DFT results

PBEsol on HSE06 geometries gives a vacancy–magnesium defect pair (V_C–Mg_C) in diamond (C) (charge -2, spin 1, about D3d symmetry, nucleus: C with 4 C at 1.50 to 1.55 Å, 1.5 Å from the atom with the most spin, mean of 6 alike) an A_iso(¹³C) of -3.79 MHz, a dipolar part of the ¹³C hyperfine interaction, (A∥ − A_iso)/2 of 0.41 MHz and a spin density integrated over the atom's Voronoi cell of 0.001 electrons.
r2SCAN on HSE06 geometries gives a chlorine–arsenic defect pair (Cl_C–As_Si) in 4H-SiC (4H polytype, charge +1, spin 1/2, on the hexagonal site of C and the hexagonal site of Si, about Cs symmetry, nucleus: C with 4 Si at 1.86 to 1.89 Å, 4.39 Å from the atom with the most spin, mean of 2 alike) (remark: in a test radical the isotropic part was over 25% off the all-electron value) an A_iso(¹³C) of 23.8 MHz and a dipolar part of the ¹³C hyperfine interaction, (A∥ − A_iso)/2 of 1.06 MHz.